Calculations on a substrate-free Hf0.5Zr0.5O2 film with a thickness of 8 cation layers, cut parallel to the (101) plane of the polar Pca21 crystal (polar axis c, Hf and Zr in alternate planes, with 3 HCl taken up on each face per 37 Å² cell) with r2SCAN+rVV10 (remark: not checked against measurements; it may have no barrier to the lower form; only metastable) yield a film-center polar displacement along the bulk polar direction divided by the bulk polar displacement of 45 %, an in-plane polar displacement of cations relative to anions at the film centre (magnitude) of 0.132 Å and a polar shift of the cation sublattice against the anion sublattice at the slab center, toward the positive face of 0.049 Å.